First-principles data

| compound | symmetry | functional | result |
|---|---|---|---|
| TiTaIn₂ | No. 123 | r2SCAN | absolute value of the nuclear quadrupole coupling constant of tantalum 1546 MHz; max. NQR freq. (Ta) 331 MHz; principal EFG component Vzz at the In site -13.2 ×10²¹ V/m²; ηQ(In) 0.00; absolute value of the nuclear quadrupole coupling constant of indium 247 MHz; max. NQR freq. (In) 41.2 MHz |
| Pt₂CuAl | No. 123 | r2SCAN | lightness (L*) 81; color coordinate a* 1; CIELAB b* 3; CIELAB chroma 4 |